| compound | symmetry | case | method | remark | result |
|---|---|---|---|---|---|
| hexagonal tantalum niobium carbide Ta2NbC3 | P-62c | at the lattice parameters of Ta2NbN3 | DFT (r2SCAN) | - | electronic density of states near the Fermi level (within about 0.4 eV) 0.523 states/eV per atom |
| monoclinic tantalum(IV) telluride | C2/m | - | DFT (r2SCAN) | - | electronic density of states near the Fermi level (within about 0.4 eV) 0.340 states/eV per atom |
| V3Hf2Ta3C8 | Pm | - | DFT (PBEsol) | - | electronic density of states near the Fermi level (within about 0.4 eV) 0.451 states/eV per atom |
| monoclinic hafnium zirconium nitride HfZrN | Pm | biaxially strained by -0.75% in the (001) plane | DFT (r2SCAN) | - | electronic density of states near the Fermi level (within about 0.4 eV) 0.418 states/eV per atom; energy difference ΔE with respect to the unstrained lattice 0.673 meV/atom; mean biaxial stress (tension positive) -2.529 GPa |
| NbW3S8 | Cm | -2% uniaxial strain along [010] | GFN1-xTB (tight binding) | - | electronic density of states near the Fermi level (within about 0.4 eV) 0.536 states/eV per atom; energy difference ΔE with respect to the unstrained lattice 3.562 meV/atom; uniaxial normal stress (compression negative) -3.590 GPa |
| orthorhombic gadolinium europium oxide Gd2EuO3 | Imm2 | uniaxially strained by +4.5% along [100] | DFT (r2SCAN) | doubtful: the cells may be in different spin or electronic states, so their differences needn't come from the stated change | electronic density of states near the Fermi level (within about 0.4 eV) 0.780 states/eV per atom; maximum local spin moment 6.861 μB |
| orthorhombic cobalt tungsten phosphide CoWP | Pnma | [010], [001] shear strain component = +3.6% | DFT (PBEsol) | - | electronic density of states near the Fermi level (within about 0.4 eV) 0.621 states/eV per atom; energy difference ΔE with respect to the unstrained lattice 6.073 meV/atom; shear stress component 4.498 GPa |
| YSc5N6 | P-3m1 | +1.2% biaxial strain in the (0001) plane | DFT (PBEsol) | - | electronic density of states near the Fermi level (within about 0.4 eV) 0.041 states/eV per atom; energy difference ΔE with respect to the unstrained lattice 4.580 meV/atom; mean biaxial stress (tension positive) 5.332 GPa |
| thiospinel nickel cobalt sulphide | - | biaxially strained by -3.6% in the (110) plane | DFT (PBEsol) | - | electronic density of states near the Fermi level (within about 0.4 eV) 0.490 states/eV per atom; mean biaxial stress (tension positive) -9.969 GPa |
| trigonal titanium tantalum carbide Ti3Ta5C4 | P3m1 | biaxially strained by -3% in the (0001) plane | SCAN | - | electronic density of states near the Fermi level (within about 0.4 eV) 0.578 states/eV per atom |
| rhombohedral manganese platinum nitride Mn3PtN | R-3m | at p = 4 GPa | DFT (r2SCAN) | - | electronic density of states near the Fermi level (within about 0.4 eV) 0.795 states/eV per atom; maximum local spin moment 2.973 μB |
| trigonal intermetallic Au2In6Sn | P-3m1 | - | DFT (PBE) | - | electronic density of states near the Fermi level (within about 0.4 eV) 0.329 states/eV per atom |
| ScCo6Ge6 | P6/mmm | - | DFT-LDA | - | electronic density of states near the Fermi level (within about 0.4 eV) 0.640 states/eV per atom |
| hexagonal rhodium boride Rh5B4 | P6_3/mmc | uniaxially strained by -1% along [11-20] | DFT (PBEsol) | doubtful | electronic density of states near the Fermi level (within about 0.4 eV) 0.323 states/eV per atom |
| monoclinic intermetallic GaSn11 | Cm | - | DFT (PBEsol) | - | electronic density of states near the Fermi level (within about 0.4 eV) 0.464 states/eV per atom |
| trigonal Ti3Mo3C2N4 | P-3m1 | [11-20], [1-100] shear strain component = +2.4% | DFT (PBE) | - | electronic density of states near the Fermi level (within about 0.4 eV) 0.459 states/eV per atom |